DFT results

| compound | symmetry | functional | net moment [μB/atom] |
|---|---|---|---|
| Mn2GeCl6 | C2/m, monoclinic | HISS | 1.1 |